DFT results

Formula  Symmetry  System  Functional  Remark  Result
ZnS  P63mc  inclusion of four cubically stacked layers on (0001), both faces together, repeated every 56 Å  TASK on r2SCAN geometries  not checked against measurements  calculated band gap reduction 0.044 eV; valence band maximum relative to that of the perfect crystal 0.003 eV; conduction band minimum relative to that of the pristine bulk -0.041 eV
hafnon (HfSiO$_{4}$)  -  Ge dopant on a Hf site  DD-RSH-CAM  -  (0/-2) transition level above the valence band 5.00 eV; (0/-2) transition level below the conduction band 3.86 eV
adsorbed HfCl$_{4}$ on clean TiN(100)  -  coverage 0.86 per nm², intact  r2SCAN+rVV10  -  surface preparation energy (distortion to the adsorption geometry) 0.76 eV; deformation energy of the adsorbate 2.70 eV; interaction energy of the deformed adsorbate and surface -7.14 eV; non-local van der Waals contribution to the adsorption energy -0.72 eV; ΔZPVE upon adsorption 0.03 eV; highest harmonic vibrational frequency of the adsorbate 322 cm-1
diamond cubic Si  Fd-3m  interstitial N next to interstitial O, charge +1, Cs symmetry, local vibrational mode: the 4th highest of 6  r2SCAN meta-GGA  -  ν$_{harm}$ 614 cm-1; ω$_{harm}$ (¹⁶O→¹⁸O at defect O) 611 cm-1; harmonic wavenumber for ²⁸Si → ³⁰Si substitution at a site 1.74 Å from the N atom of the defect 604 cm-1
hydroxylated monoclinic HfO2(-111), with 2.3 terminal OH and 2.3 bridging OH per nm²  -  band of the S-C stretch of CH2 bonded to C and S (mixed with the rock of CH3 bonded to C; skeletal bend at Hf bonded to six O and S; one mode per cell) at the reacting site after the step OH* + EtSH → SEt* + H2O, 1.3 nm² cell  DFT (PBEsol)  the product may have lower forms  mean bond distance of the stretching bonds 1.826 angstrom
an isolated pair of neutral C and Cd atoms  -  lowest electronic state found, the interaction energy over the bare nuclei's repulsion  scalar-relativistic r2SCAN  not checked against measurements  screening function at r = 0.45 Å 0.0892; screening function at r = 0.5 Å 0.0743; screening function at r = 0.6 Å 0.0501; screening function at r = 0.7 Å 0.0333; screening function at r = 0.8 Å 0.0224; screening function at r = 0.9 Å 0.0155
gaseous Rh(C2H4)(acac)  -  acac: acetylacetonate  r2SCAN-D4//ωB97X-D3(BJ)  -  relative energy of the triplet state (singlet taken as zero) 37.9 kJ/mol
solid C9H27B3N6 (SMILES CN(C)B1N(C)B(N(C)C)N(C)B(N(C)C)N1C)  -  molecular crystal, space group P-1, 2 formula units per primitive cell  rev-vdW-DF2  -  density 1.157 g cm⁻³
rutile-type TiO$_{2}$  -  (110) film strained 50% of the way to the lattice of RuO2, space group Cmm2, the ideal rutile cell's axes a ≤ b  r2SCAN+rVV10  this method missed its lab check; functionals disagree on how polar it is; the cell is polar, so this may be a frozen ferroelectric's response; r2SCAN+rVV10 missed a lab check of how strain shifts anatase's soft mode; undoped rutile TiO2 comes out much too soft  frequency of the soft mode polarized along a 92 cm-1; ω$_{soft}$ (E ∥ b) 92 cm-1; soft-mode frequency ω$_{s}$ in the c direction 84 cm-1; fraction of the a-axis ionic permittivity due to the soft mode 0.66; fraction of the b-axis ionic permittivity due to the soft mode 0.66; soft-mode dielectric strength normalised to the sum over all polar phonons (E ∥ c) 0.44
bcc Mo(110) / 7.5 Cl atoms per nm² / CsCl-type NiAl(110) junction  -  listed from the bottom up, matched at 9:6 surface cells, strained by up to 2.5%, each crystal's close-packed rows turned from the last one's by 16°  PBEsol + Landauer transport  the same calculation in r2SCAN missed its lab check on sharp joins of pure metals; an idealized interface  AR 2.70 fΩ m²; mean electron reflectance for upward incidence from the lower Mo 76.0 %; average reflection probability of electrons arriving from the overlying NiAl 73.8 %; Landauer conductance divided by cross-sectional area 0.2777 ×10¹⁵ S/m²
amorphous indium gallium zinc oxide with an atomic ratio of In:Ga:Zn = 1:4:1  -  O atom (bonded to 2 Ga and 1 Zn; 3.13 Å from the defect) at an O vacancy holding one H (charge +1; as H on metal; the missing O was bonded to 1 In and 2 Ga; nearest metals Ga at 1.7 Å, Ga at 1.9 Å, In at 2.2 Å, Ga at 3.4 Å and In at 3.4 Å)  HSE06 on r2SCAN geometries  such values missed their lab check; a learned potential made the glass; the sign means little, as η is near 1  ¹⁷O QCC (C_Q) -3.98 MHz
monoclinic HfO$_{2}$, space group P21/c, doped with scandium (6.25% of cation sites) and containing 1.56% compensating oxygen vacancies  -  clamped to the polar phase's (111) plane at +2% biaxial strain, in its own lowest orientation, one quasi-random Hf30Sc2O63 cell  HSE06 on r2SCAN+rVV10 geometries  not checked against measurements  calculated energy gap (counting any defect levels) 5.26 eV
HfO$_{2}$/SiO$_{2}$ (La-doped) on Si(001)  -  model's 2 O atoms bonded to one Hf and one Si in the amorphous SiO2 on the channel's lower face in a stack  PBEsol on HSE06 geometries  atoms' shifts narrowly missed their lab check; one small model of the interface; includes this model's interface dipole  initial-state ⟨ΔBE⟩ of O 1s vs. the interior average of the amorphous SiO$_{2}$ on top of the channel -0.81 eV; minimum initial-state O 1s core-level shift relative to the mean binding energy inside the amorphous SiO$_{2}$ on the top surface of the channel -1.08 eV; maximum initial-state contribution to the O 1s chemical shift with respect to the interior average of the amorphous SiO$_{2}$ on the channel's upper surface -0.55 eV
NiSi2  -  open step along [11-2] on the (111) surface, fluorite structure, unreconstructed, terrace ending in a whole Si-Ni-Si layer, one layer high, from the vicinal (132) surface with terraces 7.6 Å wide, lowest-energy edge termination in PBEsol at midway chemical potentials, whose least coordinated atom is Si with 5 neighbours, stoichiometric  DFT (PBEsol)  the same calculation in r2SCAN+rVV10 missed its lab check  step formation energy E$_{step}$ per unit cell along the step 1208 meV; step energy per unit length 182.9 meV/Å
β-Ga2O3  C2/m  Co on Ga's site, octahedral Ga site, neutral, 1e20 defects/cm³  HSE06 (partly with r2SCAN force constants) + T-matrix and Boltzmann transport  the same calculation in r2SCAN missed its lab check; the longest shear waves are probably too slow  mean rate of pure mass-difference scattering of phonons by defects at 1 THz 0.0019 ns⁻¹
yttrium- and titanium-doped Pca2_1 Hf$_{0.5}$Zr$_{0.5}$O$_{2}$ with the two dopants on 6.25% and 3.12% of the cation sites respectively and 1.56% of the O sites vacant for charge compensation  -  stress-free, one quasi-random Zr15Hf14Y2TiO63 cell  r2SCAN+rVV10  not checked against measurements  a-axis lattice parameter 5.247 angstrom; cell length b 5.062 angstrom; unit-cell dimension along the c axis 5.088 angstrom
wurtzite BeO  P63mc  H on O's site, charge -1, H relaxed off the site, like an interstitial beside a vacancy, no free-carrier scattering, 1e20 defects/cm³  HSE06 (partly with r2SCAN force constants) + T-matrix and Boltzmann transport  the same calculation in r2SCAN missed its lab check on dopants that give free carriers; the defect's scattering is probably a little low  phonon thermal conductivity normal to the c-axis at room temperature 165 W/m·K; c-axis lattice thermal conductivity κ$_{L}$ at room temperature 172 W/m·K
aqueous conversion of [Y(NH3)(H2O)7]³⁺ (square antiprismatic, singlet) to [Y(NH3)(H2O)8]³⁺ (tricapped trigonal prismatic, singlet)  -  balanced by liquid water  r2SCAN-D4/SMD//B3LYP-D4 with no outer waters  not checked against measurements  standard Gibbs energy difference (products − reactants) at 25 °C 15.1 kJ/mol
bare (0001) face of ruthenium  -  reaction HfCl4 → HfCl3* + Cl* at a full inhibitor layer of benzenethiol (bound by PhSH → C6H5* + S* + ½ H2; 1.9 per nm²), 1.57 nm² cell  optB88-vdW//r2SCAN+rVV10  not checked against measurements; the inhibitors move aside, over an unknown barrier  ΔE$_{rxn}$ (separated reactants → adsorbed products) -0.84 eV
reaction InF(NH$_{2}$)(g) → InF(g) + NH$_{2}$(g)  -  -  CCSD(T)//ωB97X-D3(BJ)  not checked against measurements  bond dissociation energy at 0 K 0.77 eV
amorphous indium gallium zinc oxide with an atomic ratio of In:Ga:Zn = 4:1:1  -  O atom (neighbours In at 2.08 Å (which has 5 O), In at 2.16 Å (6 O), In at 2.17 Å (6 O), In at 2.50 Å (6 O)), defect-free, quenched sample 2  r2SCAN ΔSCF  not checked against measurements; a learned potential made the glass  ΔE$_{B}$(O 1s) with respect to the pristine-film O average -0.32 eV
gas-phase dissociation ZrCp(NH2) → Zr(NH2) + Cp  -  -  B2GP-PLYP-D3(BJ)//ωB97X-D3(BJ)  not checked against measurements; a ground state's spin is unsure; spin-contaminated  bond dissociation energy at 0 K 4.69 eV
InGaZnO$_{4}$  P2/m, no. 10  Re dopant on a Ga site, Ga and Zn ordered in rows, charge +3, spin 1/2, about Cs symmetry, nucleus: Ga with 4 O at 1.84 to 1.93 Å, 3.29 Å from the atom with the most spin  HSE06 hybrid DFT  -  e²qQ/h for ⁶⁹Ga 16.1 MHz; quadrupolar asymmetry parameter η$_{Q}$ 0.51; integrated spin magnetization in the atom's Voronoi volume 0.008 electrons; N$_{s}$↑ − N$_{s}$↓ in the atom's PAW sphere 0.003 electrons; net p-electron spin within the atom's projector augmented-wave sphere 0.004 electrons; d contribution to the site's PAW-sphere spin magnetisation 0.001 electrons
NH$_{2}$/NH-terminated β-Si$_{3}$N$_{4}$(0001) (6.0 NH$_{2}$ nm⁻², 6.0 NH nm⁻²)  -  band of the wag of NH2 bonded to Hf and Si (one mode per cell) at the reacting site after the step N-H* + Hf(NEtMe)4 → N-Hf(NEtMe)3* + HNEtMe, 1.5 nm² cell  rev-vdW-DF2  not checked against measurements; the product may have lower forms  infrared intensity I$_{⊥}$ (per cell, field perpendicular to the surface plane) 25 km/mol
polar orthorhombic (Pca21) ZrO2 with Zn on 3.12% of the cation sites and compensating vacancies on 1.56% of the O sites  -  stress-free, one quasi-random Zr31ZnO63 cell, uniform polarization reversal through the tetragonal structure  r2SCAN+rVV10  -  volume per cation site at the transition state 33.92 Å^3; calculated energy gap (at the transition state) 4.18 eV
alpha-Al2O3  R-3c  Ag on Al's site, in its lowest form at each charge  r2SCAN meta-GGA  not checked against measurements  (0/-1) acceptor level above the valence band 2.40 eV; pressure coefficient of the (0/-1) transition level relative to the valence band maximum 15 meV/GPa; pressure coefficient of the depth of the (0/-1) charge transition level below the conduction band edge 35 meV/GPa
amorphous SiO2 with 4.1 OH per nm²  -  trichloro(cyclopentadienyl)hafnium adsorbed, 1.45 nm² cell  optB88-vdW//r2SCAN+rVV10  not checked against measurements; one patch of a glass that a learned potential made; the slab has a lower form  energy of molecular adsorption, with negative values meaning bound -1.12 eV
the gas-phase dissociative ionization e⁻ + SnMe(NH2) → Sn(NH2)⁺ + CH3 + 2 e⁻  -  -  CCSD(T)//ωB97X-D3(BJ)  not checked against measurements  minimum energy thermochemically required for the reaction at 0 K 9.07 eV
In in place of one Pd atom 1.9 Å below the Pd(100) surface  -  -  rev-vdW-DF2  this method missed its lab check on pure metals  E$_{subst}$ for In replacing Pd, with μ(In) = E(InH$_{3}$, gas) − (3/2)E(H$_{2}$, gas) and μ(Pd) = E(solid Pd) per atom -4.12 eV; segregation energy ΔE$_{seg}$ referenced to a like site 3.9 Å beneath the surface (negative values favour this site) -0.10 eV
gas-phase dissociative ionization e⁻ + SnH(OMe)2 → Sn(OMe)2 + H⁺ + 2 e⁻  -  -  r2SCAN-D4//ωB97X-D3(BJ)  not checked against measurements  minimum energy thermochemically required for the reaction at 0 K 14.63 eV
Cu interstitial in carbon-doped oxide (SiCOH) with CH3:Si = 2:3  -  charge +1, Fermi level at mid-gap, mean over cells' lowest sites  DD-PBE0 on r2SCAN geometries  not checked against measurements; the glass is a bond-switching model  incorporation energy relative to an isolated Cu atom -1.79 eV
gaseous AlOI  -  name: iodooxoaluminium  r2SCAN-D4//ωB97X-D3(BJ)  not checked against measurements  vertical ionization energy 9.72 eV; adiabatic ionization potential 9.51 eV; vertical EA 1.04 eV; EA_ad 1.94 eV; anion vertical electron detachment energy (VEDE) 2.65 eV